First-principles data

Sn3Ge13 (Cm), neutral Ge vacancy (site 4 of 9), 32-atom cell, Sn-rich
functional: r2SCAN+SOC
remark: doubtful: it includes the strain energy of another functional's geometry
formation energy: 2.64 eV

LaSc$_{3}$Al$_{8}$ (Cm), neutral Sc vacancy (next to 12 Al and 4 Sc), 36-atom cell, from the pure elements
functional: DFT (PBEsol)
formation energy: 2.63 eV